First-principles data

| Formula | Case | Functional | Remark | Result |
|---|---|---|---|---|
| β-Si$_3$N$_4$ (0001) facet functionalized with NH$_2$ at 6.0/nm² and NH at 6.0/nm² | surface N atom (bonded to 2 H and Si, and to Hf of the adsorbate; donating an H bond to N; level with the adsorbate-free surface's top heavy atom; one of 3 alike) beside the adsorbed product of the step N-H* + HfI4 → N-HfI3* + HI, coverage 0.67 per nm² | r2SCAN ΔSCF on r2SCAN+rVV10 geometries | its lab check passed, but had no case like this; the product may have lower forms | N 1s XPS peak position on a binding-energy scale zeroed at the adsorbate-free surface's vacuum level and calibrated with one measured line 402.17 eV; N 1s relative binding energy (substrate line set to zero) 1.75 eV; initial-state contribution to the N 1s core-level shift relative to the substrate peak 1.30 eV; final-state contribution to the N 1s core-level shift relative to the substrate peak 0.45 eV |
| (111)-oriented CoSi$_2$ with a bare surface ending in the atomic planes Si, Co, Si | N atom (bonded to 2 C and Zr) of intact adsorbed Zr(NMe2)4, coverage 0.91 per nm² | PBEsol ΔSCF on r2SCAN+rVV10 geometries | its lab check passed, but had no case like this; the hole is probably overscreened in this small cell | N 1s core-electron binding energy (CEBE) from E$_F$ on a scale anchored to one measured line 398.26 eV |
| clean TiN(100) | surface N atom (bonded to 5 Ti, and to Si of the adsorbate; 0.2 Å above the adsorbate-free surface's top heavy atom) beside reacted SiMe3Cl (split into C3H9Si (on N and Ti) and Cl (on Ti)), coverage 0.86 per nm² | r2SCAN ΔSCF on r2SCAN+rVV10 geometries | its lab check passed, but had no case like this; other products may be lower | N 1s core-electron binding energy (CEBE) from E$_F$ on a scale anchored to one measured line 397.59 eV; N 1s relative binding energy (substrate line set to zero) 0.37 eV; initial-state contribution to the N 1s core-level shift relative to the substrate peak 0.07 eV; final-state contribution to the N 1s core-level shift relative to the substrate peak 0.30 eV |
| hydroxylated α-cristobalite SiO$_2$(101) (single silanols, 4.9 OH/nm²) | N atom (in C6H18HfN3; bonded to 2 C and Hf; one of 3 alike) of the adsorbed product of the step O-H* + HfCp(NMe2)3 → O-Hf(NMe2)3* + CpH, coverage 0.61 per nm² | HSE06 ΔSCF on r2SCAN+rVV10 geometries | its lab check passed, but had no case like this; the product may have lower forms | N 1s XPS peak position on a binding-energy scale zeroed at the adsorbate-free surface's vacuum level and calibrated with one measured line 403.16 eV |
| bare Ir(111) surface | N atom (bonded to 2 C and Zr, and to Ir of the surface; one of 2 alike) of intact adsorbed Zr(NMe2)4, coverage 0.98 per nm² | RPBE ΔSCF on r2SCAN+rVV10 geometries | its lab check passed, but had no case like this | N 1s core-electron binding energy (CEBE) from E$_F$ on a scale anchored to one measured line 398.00 eV |
| AlN(0001) surface with 3/4 of the topmost Al atoms terminated by NH$_2$ and the remaining 1/4 by NH$_3$ | surface N atom (bonded to 2 H and Al, and to B of the adsorbate; donating 3 H bonds to N; 0.2 Å above the adsorbate-free surface's top heavy atom) beside intact adsorbed BCl3, coverage 1.00 per nm² | HSE06 ΔSCF on r2SCAN+rVV10 geometries | its lab check passed, but had no case like this; the slab has an unscreened polarization field; the slab's own field lowers the top's lines by roughly 0.55 eV against the substrate's | N 1s XPS peak position on a binding-energy scale zeroed at the adsorbate-free surface's vacuum level and calibrated with one measured line 402.74 eV; N 1s relative binding energy (substrate line set to zero) 1.98 eV |
| clean NiAl(110) | N atom (bonded to N and C, and to Al of the surface) of intact adsorbed benzotriazole, coverage 1.08 per nm² | PBEsol ΔSCF on r2SCAN+rVV10 geometries | its lab check passed, but had no case like this | N 1s core-electron binding energy (CEBE) from E$_F$ on a scale anchored to one measured line 399.67 eV |
| Al$_2$O$_3$(0001) (α phase, clean surface) | N atom (bonded to 2 C and Hf) of intact adsorbed Hf(NEtMe)4, coverage 0.73 per nm² | r2SCAN ΔSCF on r2SCAN+rVV10 geometries | its lab check passed, but had no case like this | N 1s XPS peak position on a binding-energy scale zeroed at the adsorbate-free surface's vacuum level and calibrated with one measured line 402.52 eV |
| hydroxylated monoclinic HfO$_2$ ($\bar{1}$11) facet with 2.3 terminal OH and 2.3 μ-OH groups per nm² | N atom (bonded to 2 C and Si, and to Hf of the surface) of intact adsorbed SiMe3(NMe2), coverage 0.76 per nm² | PBEsol ΔSCF on r2SCAN+rVV10 geometries | its lab check passed, but had no case like this | N 1s XPS peak position on a binding-energy scale zeroed at the adsorbate-free surface's vacuum level and calibrated with one measured line 404.23 eV |
| bare W(110) surface | N atom (in C8H22MoN4; bonded to 2 C and Mo) of reacted Mo(NMe2)4 (split into C8H22MoN4 (on W) and 2 × H (on W)), coverage 0.88 per nm² | RPBE ΔSCF on r2SCAN+rVV10 geometries | its lab check passed, but had no case like this; other products may be lower; a charge-transfer final state, so the main line may lie higher | N 1s core-electron binding energy (CEBE) from E$_F$ on a scale anchored to one measured line 397.26 eV |
| TiN(111)/Hf$_{0.5}$Zr$_{0.5}$O$_2$/TiN(111) heterostructure with an orthorhombic Hf$_{0.5}$Zr$_{0.5}$O$_2$ layer | mean line of the regular N atoms inside the electrode in a stack | r2SCAN ΔSCF | one small model of the interface | BE(N 1s) from the Fermi level after calibration against a single measured line 397.06 eV |
| bare GaN(10-10) | surface N atom (bonded to 3 Ga, and to Hf of the adsorbate; 0.1 Å above the adsorbate-free surface's top heavy atom; one of 2 alike) beside the adsorbed product of the step HfCl4 → HfCl3* + Cl*, coverage 1.01 per nm² | HSE06 ΔSCF on r2SCAN+rVV10 geometries | its lab check passed, but had no case like this; the product may have lower forms | N 1s XPS peak position on a binding-energy scale zeroed at the adsorbate-free surface's vacuum level and calibrated with one measured line 401.82 eV; N 1s relative binding energy (substrate line set to zero) 0.03 eV |
| Ru(0001) slab with H adatoms in threefold fcc sites at full monolayer coverage | N atom (bonded to 2 C and Hf; N-C 1.45 Å, N-Hf 2.14 Å) of intact adsorbed Hf(NMe2)4, coverage 0.99 per nm² | PBEsol ΔSCF on r2SCAN+rVV10 geometries | its lab check passed, but had no case like this; partly dissociated, with a bond stretched by over 18%; a bond of the surface opens | N 1s core-electron binding energy (CEBE) from E$_F$ on a scale anchored to one measured line 397.45 eV |
| bare Co(0001) | N atom (bonded to 2 C and Si, and to Co of the surface) of intact adsorbed SiMe3(NMe2), coverage 1.19 per nm² | RPBE ΔSCF on r2SCAN+rVV10 geometries | its lab check passed, but had no case like this | N 1s core-electron binding energy (CEBE) from E$_F$ on a scale anchored to one measured line 399.18 eV |
| bare TiSi$_2$ (001) substrate (C54 phase) | N atom (in C4H10N; bonded to 2 C, and to Si and Ti of the surface) of reacted Ta(NtBu)(NEt2)3 (split into C12H29N3Ta (on Si and Ti) and C4H10N (on Si and Ti)), coverage 0.64 per nm² | PBEsol ΔSCF on r2SCAN+rVV10 geometries | its lab check passed, but had no case like this; the thin slab distorts; the surface is metastable, as it has a lower form; other products may be lower | N 1s core-electron binding energy (CEBE) from E$_F$ on a scale anchored to one measured line 398.77 eV |
| Al$_2$O$_3$ layer on the (0001) surface of GaN | mean line of the regular N atoms inside the GaN in a stack | HSE06 ΔSCF | one small model of the interface; the glass has partly ordered | N 1s core-level energy below the GaN valence band maximum, with one-point calibration to experiment 395.28 eV |
| amorphous Si2N2O with 1.7 NH2, 3.4 OH and 3.4 NH per nm² | surface N atom (bonded to H and 2 Si; 1.5 Å below the surface's top heavy atom) | r2SCAN ΔSCF on r2SCAN+rVV10 geometries | its lab check passed, but had no case like this; one small patch, and a learned potential made the glass; the surface is metastable, as it has a lower form | N 1s binding energy (referenced to the vacuum level, calibrated to one measured line) 403.23 eV; N 1s relative binding energy (substrate line set to zero) 1.03 eV; initial-state contribution to the N 1s core-level shift relative to the substrate peak 0.53 eV; final-state contribution to the N 1s core-level shift relative to the substrate peak 0.50 eV |
| clean GaAs(110) | N atom (in C6H18HfN3; bonded to 2 C and Hf; one of 2 alike) of the adsorbed product of the step Hf(NMe2)4 → Hf(NMe2)3* + NMe2*, coverage 0.74 per nm² | r2SCAN ΔSCF on r2SCAN+rVV10 geometries | its lab check passed, but had no case like this; the product may have lower forms | N 1s XPS peak position on a binding-energy scale zeroed at the adsorbate-free surface's vacuum level and calibrated with one measured line 403.20 eV |
| ZrO$_2$($\bar{1}$11) (monoclinic, hydroxylated, bridging OH at 4.5 nm⁻²) | N atom (bonded to 2 C and Si, and to Zr of the surface) of intact adsorbed SiMe3(NMe2), coverage 0.75 per nm² | PBEsol ΔSCF on r2SCAN+rVV10 geometries | its lab check passed, but had no case like this; a bond of the surface opens | N 1s XPS peak position on a binding-energy scale zeroed at the adsorbate-free surface's vacuum level and calibrated with one measured line 403.67 eV |
| bare non-crystalline InGaZnO$_4$ | N atom (bonded to 2 C and Sn, and to Ga of the surface) of intact adsorbed Sn(NMe2)4, coverage 0.86 per nm² | PBEsol ΔSCF on r2SCAN+rVV10 geometries | its lab check passed, but had no case like this; one small patch, and a learned potential made the glass | N 1s XPS peak position on a binding-energy scale zeroed at the adsorbate-free surface's vacuum level and calibrated with one measured line 404.38 eV |
| hydroxylated anatase TiO$_2$(001) surface (4.7 terminal OH/nm²) | N atom (in C4H12N, which has no bond to the surface; bonded to 3 H and C; donating 2 H bonds to O) of reacted BuNH2 (turned into C4H12N (with H from the slab, with no bond to the surface)), coverage 0.78 per nm² | PBEsol ΔSCF on r2SCAN+rVV10 geometries | the real surface's full reconstruction is left out; other products may be lower | N 1s XPS peak position on a binding-energy scale zeroed at the adsorbate-free surface's vacuum level and calibrated with one measured line 407.16 eV |
| gaseous 1-dimethylamino-2-methyl-2-propanol (Hdmamp) | N atom (bonded to 3 C), isolated molecule | PBEsol ΔSCF on r2SCAN+rVV10 geometries | - | N 1s binding energy (referenced to the vacuum level, calibrated to one measured line) 404.97 eV; shift in N 1s core ionisation energy relative to nitrogen attached to 3 H in NH$_3$ gas -0.55 eV |
| bare Cu(111) surface | N atom (in FN; bonded to F, and to 3 Cu of the surface) of reacted NF3 (split into FN (on Cu) and 2 × F (on Cu)), coverage 1.14 per nm² | PBEsol ΔSCF on r2SCAN+rVV10 geometries | its lab check passed, but had no case like this; other products may be lower | N 1s core-electron binding energy (CEBE) from E$_F$ on a scale anchored to one measured line 398.25 eV |
| gaseous tris(dimethylamido)aluminium (Al(NMe2)3) | N atom (bonded to 2 C and Al; one of 3 alike), isolated molecule | r2SCAN ΔSCF on r2SCAN+rVV10 geometries | its lab check passed, but lacked some of these elements | N 1s binding energy (referenced to the vacuum level, calibrated to one measured line) 403.43 eV; shift in N 1s core ionisation energy relative to nitrogen attached to 3 H in NH$_3$ gas -2.09 eV; N 1s CLS in the initial-state approximation, relative to N bonded to 3 H in an isolated NH$_3$ molecule -0.27 eV; N 1s final-state shift (screening part only) vs. N bonded to 3 H in NH$_3$(g) -1.82 eV |
| Si(100)-(2×1), with one NH2 and one H on each dimer, and every NH2 on the same side of the row | surface N atom (bonded to 2 H and Si, and to Mo of the adsorbate; 0.1 Å above the adsorbate-free surface's top heavy atom; one of 2 alike) beside reacted MoO2Cl2 (split into Cl2MoO (on N) and O (on Si)), coverage 0.85 per nm² | r2SCAN ΔSCF on r2SCAN+rVV10 geometries | its lab check passed, but had no case like this; other products may be lower | N 1s XPS peak position on a binding-energy scale zeroed at the adsorbate-free surface's vacuum level and calibrated with one measured line 403.04 eV |
| bare Rh(111) | N atom (bonded to 2 C and Si) of intact adsorbed SiH(NMe2)3, coverage 1.01 per nm² | RPBE ΔSCF on r2SCAN+rVV10 geometries | its lab check passed, but had no case like this; partly dissociated, with a bond stretched by over 18%; at best metastable, as a reacted form is lower | N 1s core-electron binding energy (CEBE) from E$_F$ on a scale anchored to one measured line 397.90 eV |
| bare Mo(110) surface | N atom (in C2H6N; bonded to 2 C, and to 2 Mo of the surface; one of 2 alike) of reacted Sn(NMe2)4 (split into C4H12N2Sn (on Mo) and 2 × C2H6N (on Mo)), coverage 0.89 per nm² | r2SCAN ΔSCF on r2SCAN+rVV10 geometries | its lab check passed, but had no case like this; other products may be lower | N 1s core-electron binding energy (CEBE) from E$_F$ on a scale anchored to one measured line 398.39 eV |
| amorphous HfO2 between TiN(001) electrodes with 5.2 more O per nm² | N atom (bonded to 1 N at 1.34 Å and 3 Ti at 1.94 to 2.01 Å; 2.6 Å from the defect's centre; 0.3 Å into the electrode from the electrode's outer plane) at interstitial F (2.3 Å into the electrode from the electrode's outer plane) in a stack | LAK ΔSCF on r2SCAN geometries | atoms' shifts narrowly missed their lab check; one small model of the interface; the stack has a lower, rebuilt form; includes a wider rearrangement of the stack; atoms move off their sites; a lower structure may be missing | BE(N 1s) from the Fermi level after calibration against a single measured line 397.32 eV; N 1s core-level shift relative to the mean binding energy inside the defect-free electrode 0.08 eV |